When one CH4 molecule on free-standing graphene with a six-atom hole (one ring) whose 6 rim atoms are replaced by O is calculated with transition-state theory on rev-vdW-DF2 on r2SCAN+rVV10 geometries (remark: not checked against measurements; rough, by a factor of ten or more; no tunnelling), the log10 of the rate of crossing the barrier through the sheet in s⁻¹ (per opening, from the gas at 1 bar, 25 °C) is -9.6 and the log10 of the rate of crossing the barrier through the sheet in s⁻¹ (per opening, from the gas at 1 bar, 400 °C) is -0.7.

We ran transition-state theory on RPBE-D3(0) on r2SCAN+rVV10 geometries on a single Se atom on freestanding pristine 1L h-BN (remark: not checked against measurements; bonds of the sheet break open; the atom probably desorbs more easily than it passes; rough, by a factor of ten or more; no tunnelling) and found that its log10 of the rate of crossing the barrier through the sheet in s⁻¹ (from where it lands, 25 °C) is -107.5 and its log10 of the rate of crossing the barrier through the sheet in s⁻¹ (from where it lands, 400 °C) is -41.2.

When one CH4 molecule on free-standing monolayer h-BN with a ten-atom hole (two fused rings) whose 8 rim atoms each carry one H (the relaxed defect's two sides differ, and one is called the upper) is calculated with transition-state theory on rev-vdW-DF2 on r2SCAN+rVV10 geometries (remark: not checked against measurements; rough, by a factor of ten or more; no tunnelling), the log10 of the rate of crossing the barrier through the sheet in s⁻¹ (per opening, from the gas at 1 bar, 25 °C) is 0.4 and the log10 of the rate of crossing the barrier through the sheet in s⁻¹ (per opening, from the gas at 1 bar, 400 °C) is 3.9.

We ran transition-state theory on rev-vdW-DF2 on r2SCAN+rVV10 geometries on He/V_C-graphene (one He atom, single vacancy, free-standing sheet) (remark: not checked against measurements; assumes that the spin changes freely; rough, by a factor of ten or more; no tunnelling) and found that its log10 of the rate of crossing the barrier through the sheet in s⁻¹ (per opening, from the gas at 1 bar, 25 °C) is -51.9 and its log10 of the rate of crossing the barrier through the sheet in s⁻¹ (per opening, from the gas at 1 bar, 400 °C) is -19.3.

When one He atom on free-standing pristine monolayer 1H-WS2 is calculated with transition-state theory on RPBE-D3(0) on r2SCAN+rVV10 geometries (remark: not checked against measurements; rough, by a factor of ten or more; no tunnelling), the log10 of the rate of crossing the barrier through the sheet in s⁻¹ (per opening, from the gas at 1 bar, 25 °C) is -96.2 and the log10 of the rate of crossing the barrier through the sheet in s⁻¹ (per opening, from the gas at 1 bar, 400 °C) is -39.0.

We ran transition-state theory on r2SCAN+rVV10 on one Ar atom on free-standing monolayer 1H-WS2 with two S vacancies, one in each face and as close as they can be (remark: not checked against measurements; bonds of the sheet break open; new bonds form within the sheet; an electronic state is unsure; rough, by a factor of ten or more; no tunnelling) and found that its log10 of the rate of crossing the barrier through the sheet in s⁻¹ (per opening, from the gas at 1 bar, 25 °C) is -126.2, its log10 of the prefactor for crossing the barrier through the sheet in s⁻¹ (per opening, from the gas at 1 bar, 25 °C) is 5.5, its log10 of the rate of crossing the barrier through the sheet in s⁻¹ (per opening, from the gas at 1 bar, 400 °C) is -52.6 and its log10 of the prefactor for crossing the barrier through the sheet in s⁻¹ (per opening, from the gas at 1 bar, 400 °C) is 5.7.

When one Xe atom on free-standing graphene with a six-atom hole (one ring) whose 6 rim atoms are replaced by N is calculated with transition-state theory on r2SCAN+rVV10 (remark: not checked against measurements; rough, by a factor of ten or more; no tunnelling), the log10 of the rate of crossing the barrier through the sheet in s⁻¹ (per opening, from the gas at 1 bar, 25 °C) is -30.2, the log10 of the prefactor for crossing the barrier through the sheet in s⁻¹ (per opening, from the gas at 1 bar, 25 °C) is 5.3, the log10 of the rate of crossing the barrier through the sheet in s⁻¹ (per opening, from the gas at 1 bar, 400 °C) is -10.2 and the log10 of the prefactor for crossing the barrier through the sheet in s⁻¹ (per opening, from the gas at 1 bar, 400 °C) is 5.5.

When a single Cl atom on freestanding graphene with a pore formed by removing one C₆ ring and replacing the 6 edge atoms with N is calculated with transition-state theory on r2SCAN+rVV10 (remark: not checked against measurements; rough, by a factor of ten or more; no tunnelling), the log10 of the rate of crossing the barrier through the sheet in s⁻¹ (from where it lands, 25 °C) is 1.6, the log10 of the prefactor for crossing the barrier through the sheet in s⁻¹ (from where it lands, 25 °C) is 11.9, the log10 of the rate of crossing the barrier through the sheet in s⁻¹ (from where it lands, 400 °C) is 7.4 and the log10 of the prefactor for crossing the barrier through the sheet in s⁻¹ (from where it lands, 400 °C) is 11.9.